Formula & System & Theory & Remark & Potential energy (relative to the slab at rest and the projectile far away) [eV] \\
\hline
Si(100)-(2×1), with one Cl on each dimer atom & one impact of a neutral 25 eV H atom, incident along the normal, aimed at a point 0.1 Å from the highest Si atom, on a line that passes 0.75 Å from Cl 1.9 Å above the top and 0.10 Å from Si at the top, slab at 0 K, at the moment of the greatest force on the projectile & r2SCAN meta-GGA & not checked against measurements; one trajectory, not a mean & 14.46 \\
hydroxylated monoclinic HfO2(-111) with 2.3 terminal OH and 2.3 bridging OH per nm² & one impact of a neutral 25 eV Ar atom, incident along the normal, on a line that passes 0.89 Å from O 1.8 Å below the top and 1.97 Å from O 1.3 Å below the top, slab at 0 K, at the moment of the greatest force on the projectile & RPBE on r2SCAN geometries & not checked against measurements; one trajectory, not a mean & 14.11 \\
free-standing single-layer hexagonal BN & one impact of a neutral 15 eV Ar atom, incident along the normal, on a line that passes 0.71 Å from B at the top and 0.73 Å from N at the top, slab at 0 K, at the moment of the greatest force on the projectile & r2SCAN+rVV10 on r2SCAN geometries & not checked against measurements; one trajectory, not a mean & 7.22 \\